Calculated properties

Within PBEsol, a neutral antimony interstitial in indium antimonide (32-atom cell, Sb-rich growth conditions) (remark: doubtful: it includes the strain energy of another functional's geometry) is found to have an E_form of 2.76 eV. The (11-20) surface plane of hexagonal tungsten dinitride (P6₃/mmc) (7.3 Å thick) was studied in PBEsol, where its average nearest-neighbor distance ⟨dNN⟩ equals 1.578 angstrom, its slab thickness between the outermost nuclei equals 5.750 angstrom and its shortest interatomic contact equals 1.322 angstrom. Within PBE, the (010) surface plane of monoclinic ordered Cd₀.₂₅Mg₀.₇₅O (Cm) (8.4 Å thick) is found to have a surface energy of 1.08 J/m². Within PBE, the (001) surface of orthorhombic CuS (Cmcm) (13.7 Å film) is found to have an average DOS within approximately ±0.2 eV of the Fermi level of 0.231 states/eV per atom. Within SevenNet-l3i5 (machine-learned potential), trigonal Mn₉AgIr₂N₃ (P-3m1) is found to have a shear modulus (VRH average) of 54.48 GPa, an aggregate Young's modulus Y (VRH) of 151.4 GPa, a largest normal-mode wavenumber at the simulation cell's Brillouin-zone center of 728.0 cm^-1, an alloy formation enthalpy from the Pm-3m parent compounds Mn₃IrN and Mn₃AgN of -4.064 meV atom⁻¹, a ν_VRH of 0.390 and a longitudinal acoustic velocity (polycrystalline average) of 5.654 km s⁻¹. A neutral Pd-on-Zn antisite in PdZnAl4 (R-3m) (24-atom cell, from the pure elements) was studied in WC (remark: doubtful: it includes the strain energy of another functional's geometry), where its E_form equals -1.92 eV. Within PBEsol, the (110) surface plane of cubic rubidium hexafluoronickelate(IV) (Fm-3m) (11.9 Å thick) is found to have an average nearest-neighbor distance ⟨dNN⟩ of 2.034 angstrom, a slab thickness between the outermost nuclei of 11.26 angstrom and a shortest interatomic contact of 1.779 angstrom. Within LDA, a neutral La vacancy (5-fold site) in a sheet of La2C2IBr (24-atom cell) is found to have an average DOS within approximately ±0.4 eV of the Fermi level of 0.261 states/eV per atom. A neutral gallium vacancy defect (site 1 of 2) in tetragonal InGa₅Al₂N₈ (I-4m2) (32-atom host supercell) was studied in PBEsol (remark: doubtful: the moment doesn't fit the electron count, so bands are partly filled on this k-mesh), where its cell spin magnetic moment equals 1.789 μB and its largest on-site spin moment equals 0.373 μB. MgZnCl4 (P2/m) was studied in PBE+D3(BJ), where its ΔHf equals -1.59 eV per atom. Within PBE, the (11-20) surface plane of hexagonal lanthanum oxysulfide (6.1 Å thick) is found to have an average nearest-neighbor distance ⟨dNN⟩ of 2.444 angstrom, a slab thickness between the outermost nuclei of 4.186 angstrom and a shortest interatomic contact of 2.274 angstrom. Within LDA, monoclinic BiInSe₃ (C2/m) is found to have a ΔHf of -0.41 eV per atom. tetragonal PtZnAl₄ (I422) was studied in PET-OMat-S (machine-learned potential), where its ΔHf equals -0.36 eV per atom. Within GFN1-xTB (tight binding), a two-dimensional crystal of ordered NbSe₁.₂₅S₀.₇₅ (remark: doubtful: the cell and its end members may not have kept one structure) is found to have a ΔE_mix vs. isostructural 2D NbS₂ and 2D NbSe₂ of -12.02 meV atom⁻¹. ZrSi5N8 (I-4) was studied in r²SCAN, where its length of lattice vector a equals 6.678 angstrom and its c-axis length equals 6.596 angstrom. Within HSE06@PBE, the (010) surface of SnGe2SeTe2 (Cm) (10.4 Å film) is found to have an IP of 4.70 eV.